DFT results

## SnSc<sub>2</sub>C MAX phase
r2SCAN+rVV10 results
formation energy: -0.8 eV per atom

## SrMn4O8 (space group P21/c)
r²SCAN results
theoretical band gap: 1.1 eV

## trigonal SnTl<sub>2</sub>Sb<sub>2</sub>Se<sub>6</sub> (space group P-31m, no. 162)
PBEsol results
volume: 29 Å³ per atom

## monoclinic Ti<sub>3</sub>FeNaO<sub>8</sub> (space group Cm, no. 8)
spin-polarised G0W0 from HSE06 (with r2SCAN+U's spin-orbit coupling added) results
splitting of the conduction edge between the spins by G0W0 from HSE06 with spin-orbit coupling: 0.00 eV
band gap by G0W0 from HSE06 with spin-orbit coupling: 4.46 eV
margin from the conduction edge up to the lowest empty d level by G0W0 from HSE06 with spin-orbit coupling: 0.00 eV

## tetragonal Co<sub>8</sub>Fe (space group I4/mmm, no. 139)
PBEsol+DMFT at 600 K with a fixed double counting, paramagnetic results
paramagnet's gap by DMFT: 0.0 eV
largest instantaneous local moment along one axis by DMFT: 2.46 μB
paramagnet's largest lasting local moment along one axis by DMFT: 1.90 μB

## Zr2FeCo3 (space group R-3m), (01-15) surface
r²SCAN results
work function: 4.0 eV

## trigonal W<sub>6</sub>Ti<sub>7</sub>O<sub>30</sub> (space group P3, no. 143)
r²SCAN results
bulk modulus: 91 GPa

## cubic Co<sub>7</sub>Si (space group Fm-3m, no. 225)
r²SCAN results
shear modulus: 86 GPa
Young's modulus: 225 GPa

## AlS (space group R3m)
r²SCAN results
shear modulus: 16 GPa
Young's modulus: 40 GPa

## MgBeSi2P4 (space group I-4)
derived from diffusion Monte Carlo on cohesion (with LDA's fixed nodes) and from the RPA on formation and cohesion (on r2SCAN's orbitals) results
shortfall of the RPA's cohesive energy: 0.09 eV per atom

## triclinic NiN<sub>4</sub>H<sub>10</sub>S<sub>2</sub>O<sub>8</sub> (space group P-1, no. 2)
derived from the RPA on the spins' coupling (on r2SCAN+U's orbitals) results
remark: too small to rank the orders
lead of the best antiparallel order over parallel spins by the RPA: 1.1 meV per magnetic atom

## GeI3 (space group Pnma), (110) surface
r2SCAN+rVV10 results
surface energy: 0.1 J/m²